We ran HSE06 on InIrZrMg in F4̄3m (biaxially strained by -1.5% in the (001) plane) and found that its calculated smallest direct gap is 1.858 eV, its energy relative to the unstrained cell is 3.136 meV/atom and its mean in-plane stress, positive in tension is -1.797 GPa.
We ran rVV10 on gamma-indium monoselenide (-1% [11̄00] uniaxial strain) and found that its lowest optical phonon at the zone centre (negative if imaginary) is 37.41 cm⁻¹.